Within r²SCAN, a neutral O vacancy (next to 4 Mg and 2 Ni) in Mg5Ni3O8 (space group R-3m) (32-atom cell) is found to have an average outward displacement of the defect's nearest neighbors of -0.002 Å and a greatest distance moved by any host atom of 0.147 Å.

Within r²SCAN, ordered RbI1.75Cl0.25 (space group #38) is found to have an electron effective mass of 0.84 mₑ.

scandium lead bismuth oxide (ScPb2BiO6) (space group #14) was studied in HSE06, where its theoretical band-gap energy equals 2.67 eV.

Within LDA, F replacing O in GeCu2O4 (space group #15) (sublattice concentration 1/16) (remark: doubtful) is found to have a net spin magnetic moment per cell of 0.000 μB and a maximum atom-resolved spin moment of 0.000 μB.

B4P2AsSb (010) (space group #8) (thickness t = 6.7 Å) was studied in HSE03, where its theoretical band-gap energy equals 1.05 eV.

The (11-20) facet of lanthanum iridium arsenide (LaIrAs2) (space group #166) (thickness t = 10.2 Å) was studied in PET-OMat-S (machine-learned potential), where its surface energy γ equals 0.96 J m-2.

The (100) surface of Ti2Nb3Ru5 (space group C2/m) (19.4 Å film) was studied in r²SCAN, where its surface energy γ equals 2.48 J m-2.

Within HSEsol, Li substituting for Sn (site 1 of 3) in AuSn4Sb3 (space group Pmn21) (1 in 16) is found to have a density of states within about 0.4 eV of the Fermi energy of 0.154 states/eV per atom.

ordered BaSe0.5Te0.5 (11-20) (space group #166) (thickness t = 4.8 Å) was studied in r²SCAN, where its conduction band minimum below the vacuum level equals 1.57 eV.

Within HSE06, Nb substituting for Mo (8-fold site) in TaMo4 (space group I4/mmm) (1 in 20) (remark: doubtful: the average over energy may be far from the value at the Fermi level itself, and can even change the other way) is found to have a density of states within about 0.4 eV of the Fermi energy of 0.338 states/eV per atom.

Si replacing Al (site 2 of 2) in Al4TiGeO10 (space group #38) (8.33% Si-doped) was studied in r²SCAN, where its net spin magnetic moment per cell equals 1 μB and its maximum atom-resolved spin moment equals 0.431 μB.

intermetallic Ba2SrMg (space group #99) was studied in MACE-MPA-0 (machine-learned potential), where its bulk modulus B0 equals 13 GPa.